{"formula": "bare NiAl(110)", "case": "surface Ni atom (bonded to 6 Al and 4 Ni, and to Nb of the adsorbate; 0.2 Å below the adsorbate-free surface's top heavy atom) beside intact adsorbed NbCl5, coverage 1.08 per nm²", "xc": "r2SCAN ΔSCF on r2SCAN+rVV10 geometries", "remark": "its lab check passed, but had no case like this", "EB(Ni 2p3/2) (EF = 0, calibrated to one experimental line) [eV]": 853.26, "XPS chemical shift of Ni 2p3/2 from the substrate component [eV]": 0.39, "initial-state component of the Ni 2p3/2 binding energy shift with respect to the substrate line [eV]": 0.46, "ΔBE_final(Ni 2p3/2) vs. substrate peak [eV]": -0.07}
{"formula": "Ga-Zn-O in the amorphous phase (Ga:Zn at. ratio 5:1)", "case": "O atom (bonded to 3 Ga; 3.50 Å from the defect) at interstitial H (charge +1; as a hydroxyl; nearest metals Ga at 2.5 Å, Ga at 2.5 Å, Ga at 2.8 Å, Zn at 3.1 Å and Zn at 3.3 Å)", "xc": "DFT (r2SCAN)", "remark": "not checked against measurements; a learned potential made the glass; without the cell's charged background, about 0.2 eV higher per unit of positive charge; with the core hole its sign may differ", "initial-state O 1s binding energy relative to the average for oxygen in the defect-free film [eV]": 0.33, "initial-state O 1s core-level binding energy shift relative to the same atom in the defect-free structure [eV]": 0.08}
{"formula": "reaction Ir(MeCp)(cod)* + O* → Ir(cyclo[C(CH2)CHCHCHCH])(cod)* + OH* on Ir(100)", "case": "cod: 1,5-cyclooctadiene", "xc": "harmonic transition-state theory on optB88-vdW//rev-vdW-DF2", "remark": "the same calculation in rev-vdW-DF2 missed its lab check on barriers; an adsorbate's ring lies on the surface, and has nearly left its metal", "lg(k_rev/s⁻¹) at 300 °C, site-normalised, unit coverages": -18.8}
{"formula": "single Pt atom adsorbed on free-standing pentagonal PdSe2 monolayer", "xc": "hybrid DFT (HSE06)", "remark": "the same atoms are lower as another defect; depends on the cell's size; a hybrid suits the metal reservoir poorly; not checked against measurements", "neutral defect formation energy referenced to fcc Pt [eV]": 1.84}